DFT results

crystal  symmetry  system  theory  remark  result
gaseous SiPhCl3  -  name: trichloro(phenyl)silane  binary-encounter-Bethe (BEB) theory on Hartree-Fock orbitals with an ωB97M-V threshold  not checked against measurements  total electron ionization cross section at 70 eV 23.1 Å²; total electron ionization cross section at 100 eV 22.4 Å²; total electron ionization cross section at 200 eV 17.6 Å²; total electron ionization cross section at 500 eV 10.2 Å²; total electron ionization cross section at 1000 eV 6.17 Å²
orthorhombic antipolar ZrO2 (space group No. 61, Pbca) containing silicon on 6.25% of its cation sites  -  epitaxially strained to the (111) plane of the polar phase at +2% biaxial strain, in its own lowest-energy orientation, single Zr30Si2O64 SQS  r2SCAN+rVV10  not checked against measurements  E − E(monoclinic film) 37.3 meV per formula unit
H at the Σ5 (310)[001] symmetric tilt grain boundary in fcc Rh  -  interstitial, 1.09 solute atoms per nm²  r2SCAN + Landauer transport  this method missed its lab check on pure metals' clean boundaries; may not be converged  solute-induced increase in specific grain boundary resistance 0.004 fΩ m²; areal resistance 0.528 fΩ m²; mean reflection coefficient for electrons 55.5 %; G/A (Landauer) 1.051 ×10¹⁵ S/m²
rock-salt ZnO  -  stress-free, space group Fm-3m  r2SCAN+rVV10  not checked against measurements  O contribution to the valence band maximum 0.68; Zn contribution to the valence band maximum 0.32; proportion of the conduction band edge derived from zinc states 0.63; proportion of the conduction band edge derived from oxygen states 0.37
dissociation of adsorbed CH3CHCH into adsorbed CH3CCH and H on W(110)  -  -  harmonic transition-state theory on optB88-vdW//rev-vdW-DF2  the same calculation in rev-vdW-DF2 missed its lab check on barriers; the saddle is mainly another motion than the bond's breaking  200 °C forward rate constant, log10(k/s⁻¹) 12.0; 300 °C forward rate constant, log10(k/s⁻¹) 12.1; 400 °C forward rate constant, log10(k/s⁻¹) 12.2; common logarithm of the rate constant of the back reaction in s⁻¹ per site, at 300 °C and unit coverages 0.0
amorphous HfO2 with 6.7 OH per nm²  -  reaction C4H4N* + H* → pyrrole at a full inhibitor layer of pyrrole (bound by pyrrole + OH* → C4H4N* + H2O; 3.3 per nm²), 1.19 nm² cell  r2SCAN+rVV10  one patch of a glass that a learned potential made  Bader net atomic charge of the reacting Hf at the saddle point 2.66 e; Bader net atomic charge of the reacting O at the saddle point -1.34 e; Bader net atomic charge of the reacting H at the saddle point 0.57 e; Bader net atomic charge of the reacting N at the saddle point -1.38 e
alpha-quartz SiO2  -  pair made of nitrogen on the oxygen site and arsenic on the silicon site, charge -1, spin 1/2, about C1 symmetry, nucleus: Si with 4 O at 1.61 to 1.62 Å, 3.14 Å from the atom with the most spin  DD-PBE0 on HSE06 geometries  this charge is never the stable one; the isotropic part lacks core polarization  isotropic HFCC of ²⁹Si -21.4 MHz; ²⁹Si anisotropic hyperfine parameter b (with A∥ = a + 2b) -1.30 MHz
Au1 Ba1  Pnma, orthorhombic  r²SCAN geometry, b < c < a setting  LAK + Boltzmann transport with a constant mean free path  not checked against measurements  relative resistivity change in a transverse magnetic field (orbital effect, averaged over three axes, B times mean free path of 100 T nm) 2.5 %; relative resistivity change in a transverse magnetic field (orbital effect, averaged over three axes, B times mean free path of 1000 T nm) 81 %; longitudinal Lorentz-force magnetoresistance Δρ/ρ0 (three-axis mean, B × mean free path = 100 T nm) 1.3 %; longitudinal Lorentz-force magnetoresistance Δρ/ρ0 (three-axis mean, B × mean free path = 1000 T nm) 27 %
amorphous Al2O3 with 7.2 OH/nm²  -  reaction O-H* + Mo(NMe2)4 → O-Mo(NMe2)3* + HNMe2 (Mo(NMe2)4 = tetrakis(dimethylamido)molybdenum) at a full inhibitor layer of acetylacetone (enol) (bound by Hacac + OH* → C5H7O2* + H2O; 3.6 per nm²), less one molecule per cell,, A = 1.11 nm² per cell  optB88-vdW//r2SCAN+rVV10  not checked against measurements; one patch of a glass that a learned potential made; the slab has a lower form  energy of the transition state with respect to the separated reactants 1.25 eV; ΔE‡ (from the adsorbed state) 2.29 eV; ΔETS = ETS(with inhibitor) − ETS(without inhibitor), best site on each surface 2.48 eV; adsorbed-product state energy with respect to the isolated reactants 0.66 eV; overall reaction energy, separated reactants to separated products 0.97 eV
amorphous Ga-Zn-O with Ga:Zn = 1:5  -  Zn atom (bonded to 4 O; 3.87 Å from the defect) at interstitial H (charge -1; as a hydroxyl; nearest metals Zn at 2.4 Å, Zn at 2.4 Å, Zn at 2.4 Å, Ga at 2.9 Å and Zn at 2.9 Å)  r2SCAN meta-GGA  such values missed their lab check; a learned potential made the glass; metals trap two of the electrons, and in HSE06 such forms are almost never as stable as charge +1  ⁶⁷Zn C_Q 39.4 MHz; EFG asymmetry parameter η 0.39
thermal ALD cycle TaI5 → purge → SiH2I2 → purge for TaSi2 on the Si-terminated (10-12) surface of TaSi2  -  doses: 10 Pa for 2 s then 100 Pa for 10 s, with 5 s purges  a mean-field microkinetic model on r2SCAN+rVV10//rev-vdW-DF2 (worse than guessing on published processes)  this model missed its lab check; growth from the precursor alone may be false; saturation is unsure, as dense layers rebuild the surface; no growth of TaSi2; that may be false, as this functional puts deposition too far uphill; the amount may depend on the film's assumed reach; the outcome rests on a by-product's vapour pressure, which is very unsure  net GPC (Si, 200 °C) 0.00 atoms/nm²; net GPC (Ta, 200 °C) 0.00 atoms/nm²
isolated system of one neutral aluminum atom and one neutral titanium atom  -  lowest-energy state found, μ > 0 for Ti(δ+) polarity  scalar-relativistic r2SCAN  -  dipole moment with the atoms 1.6 Å apart 1.14 D; dipole moment with the atoms 1.8 Å apart 1.33 D; dipole moment with the atoms 2 Å apart 1.98 D; dipole moment with the atoms 2.2 Å apart 2.41 D
clean (100)-oriented TiN surface  -  (2,4-dimethylpentadienyl)(ethylcyclopentadienyl)ruthenium adsorbed on a full inhibitor layer of trimethoxy(propyl)silane (bound by Si(nPr)(OMe)3 → SiC5H13O2* + CH3O*; 1.7 per nm²), A = 1.78 nm² per cell  rev-vdW-DF2//r2SCAN+rVV10  not checked against measurements; its electronic state is in doubt  molecular adsorption energy, E(surface + molecule) − E(surface) − E(molecule) -0.55 eV
polar orthorhombic (Pca21) Hf0.5Zr0.5O2 with Mn on 3.12% of the cation sites and compensating vacancies on 1.56% of the O sites  -  stress-free, one quasi-random Zr16Hf15MnO63 cell  r2SCAN+rVV10  -  effective coordination number of Mn 5.5; mean interatomic distance from Mn to its bonded neighbors 2.161 Å; effective coordination number of Hf 6.7; mean interatomic distance from Hf to its bonded neighbors 2.128 Å; effective coordination number of Zr 6.7; mean interatomic distance from Zr to its bonded neighbors 2.143 Å
the gas-phase dissociation GeCl(OH)3 → Ge(OH)3 + Cl  -  -  r2SCAN-D4//ωB97X-D3(BJ)  not checked against measurements  bond dissociation energy at 0 K 4.02 eV
a parallel bilayer of CdBr2 on InSe in AbbA CaB stacking  -  sites lettered from the bottom, anions in capitals, strained to a common lattice  HSE06 on r2SCAN+rVV10 geometries  not checked against measurements  calculated bandgap 2.37 eV
untwisted (0°) bilayer of PtSe2 atop GaSe with the bottom-to-top stacking sequence AbbA CaB  -  stacking listed bottom to top, anions in uppercase, layers strained to a common in-plane lattice constant  HSE06-D3(BJ) on r2SCAN+rVV10 geometries  not checked against measurements  potential step ΔV (upper minus lower vacuum) -75.9 mV
equilibrium [PbF2(H2O)](aq) + F⁻(aq) ⇌ [PbF3]⁻(aq) + H2O  -  -  PBE0-D3(BJ)/SMD//B3LYP-D4 with 12 explicit outer waters  the same calculation in ωB97M-V/SMD missed its lab check; the method's mean absolute error on like measurements is 2.2 log units  lg K for complex formation at 25 °C 0.4
amorphous InGaZnO4 quenched at 270 K/ps  -  In atom (bonded to 4 O; to 5 O without the defect; 2.22 Å from the defect) at an O vacancy holding one H (charge +1; as H on metal; the missing O was bonded to 1 In, 1 Ga and 2 Zn; nearest metals Ga at 1.9 Å, In at 2.2 Å, Zn at 2.3 Å, Zn at 2.5 Å and Zn at 3.6 Å)  LAK on r2SCAN geometries  such values missed their lab check, which had only other elements; a learned potential made the glass; includes a lasting rearrangement of the glass  C_Q (e²qQ/h) of ¹¹⁵In -310 MHz
unimolecular decomposition of PH(CF3)(g) to P(CF3)(g) and H(g)  -  -  CCSD(T)//ωB97X-D3(BJ)  not checked against measurements  bond dissociation energy at 0 K 3.25 eV
Au1 Pb3  I-42m, tetragonal  structure optimized with r2SCAN  r2SCAN+SOC + Boltzmann transport with a constant mean free path  the same calculation in r2SCAN missed its lab check; a component's sign depends on the scattering that is assumed  low-field ordinary Hall constant at 295 K for a field applied along the a direction (positive if hole-like) -3.36 ×10⁻¹⁰ m³/C; low-field ordinary RH (295 K, H ∥ c) -0.941 ×10⁻¹⁰ m³/C; orientation-averaged normal Hall coefficient at 295 K (low field, negative for n-type conduction) -2.56 ×10⁻¹⁰ m³/C
surface reaction SiCl2N(C(CH3)(NCH(CH3)2))(CH(CH3)2)(ads) → iPr-amd(ads) + SiCl2(ads) on the Co/Si termination of CoSi(100)  -  iPr-amd: N,N'-diisopropylacetamidinate  optB88-vdW//rev-vdW-DF2  not checked against measurements  ΔEr (each adsorbed species calculated separately) -0.03 eV
first intermediate in the aqueous cleavage of the Si-O bond of Si(CH3)(OH)2-OSiH3 (a cluster model of a low-k organosilicate) by water (helped by H2SO4)  -  3 further explicit waters, etchant at 1 mol/L, its parts already together, associative path; at this point: adduct  ωB97M-V/SMD//B3LYP-D4  -  Wiberg bond order (WBO) of the silicon–oxygen bond to the leaving group 0.55; net atomic charge of the silicon centre from intrinsic atomic orbitals 1.77 e; leaving O atom charge (IAO) -0.99 e
a-In–Ga–Zn–O with cation ratio In:Ga:Zn = 1:3:2  -  O atom (bonded to 3 Ga; 3.50 Å from the defect) at interstitial H (charge +1; as a hydroxyl; nearest metals Ga at 2.5 Å, Ga at 2.6 Å, In at 2.9 Å, In at 3.3 Å and Zn at 3.5 Å)  HSE06 on r2SCAN geometries  such values missed their lab check; a learned potential made the glass  ¹⁷O C_Q 5.44 MHz
gas-phase dissociative ionization e⁻ + pyrazine → C4H3N2⁺ (SMILES [c]1cnccn1) + H + 2 e⁻  -  -  ωB97M-V//ωB97X-D3(BJ)  -  reaction threshold energy from thermochemistry at 0 K 12.63 eV
one adsorbed Ru atom on an Mo(110) substrate  -  -  transition-state theory on RPBE with r2SCAN+rVV10's prefactor  the same calculation in r2SCAN+rVV10 missed its lab check on barriers  hopping rate per path in the easiest direction at 25 °C 5.4 s⁻¹; hopping rate per path in the easiest direction at 100 °C 1100 s⁻¹; hopping rate per path in the easiest direction at 250 °C 500000 s⁻¹; hopping rate per path in the easiest direction at 400 °C 1.5e+07 s⁻¹
Ir(111) with one fcc-bound O atom per four top-layer Ir atoms (2×2 periodicity)  -  N atom (bonded to 3 C, and to Ir of the surface) of intact adsorbed NMe3, adsorbed at an areal density of 0.98/nm²  RPBE ΔSCF on r2SCAN+rVV10 geometries  not checked against measurements  core-level N 1s binding-energy shift (relative to N bonded to 3 C in gaseous NMe3, after adding the adsorbate-free surface's work function) 0.58 eV
B6 Ba1 Ni12  R-3m, rhombohedral  structure optimized with r2SCAN  r2SCAN+SOC  -  ρλ along the a axis at constant λ 15.1 ×10⁻¹⁶ Ω m²; (ρ₀λ)_c, constant mean free path 18.9 ×10⁻¹⁶ Ω m²; ρ0λ from the directionally averaged conductivity in the constant-mean-free-path approximation 16.2 ×10⁻¹⁶ Ω m²
the gas-phase dissociation W(CO)(N2)⁻ → W(N2)⁻ + CO  -  -  ωB97M-V//ωB97X-D3(BJ)  not checked against measurements; spin-contaminated; a ground state's spin is unsure  energy of dissociation at 0 K 1.67 eV
gas-phase dissociation HfCl(OMe) → HfCl + OCH3  -  -  ωB97M-V//ωB97X-D3(BJ)  not checked against measurements; the spin-orbit correction may lower a closed shell slightly too much  bond dissociation energy at 0 K 5.32 eV
[Fe(H3SiO4)(H2O)5]²⁺(aq)  -  octahedral, sextet, ligand bound by 1 O, protonated at O ×3; ligand, in any protonation state: silicate  ωB97M-V/SMD//B3LYP-D4 with 12 explicit outer waters  -  total charge on the outer waters from IAO population analysis 0.79 e
Ge  Fd-3m, cubic  substitutional Sn on the Ge site at the (111) intrinsic stacking fault, in the q = 0 charge state  r2SCAN (VASP)  -  defect relaxation volume away from the fault, in the bulk-like region 10.8 Å^3